DFT results

A magnesium-on-silicon substitution complexed with a vanadium-on-silicon substitution in 4H-silicon carbide (#186) (4H polytype, charge -2, spin 1/2, on the quasi-cubic site of Si and the quasi-cubic site of Si, about C1 symmetry, nucleus: Si with 4 C at 1.85 to 1.89 Å, 3.1 Å from the atom with the most spin) was studied in r2SCAN on HSE06 geometries, where its N↑ − N↓ in the atom's Voronoi cell equals 0.009 electrons.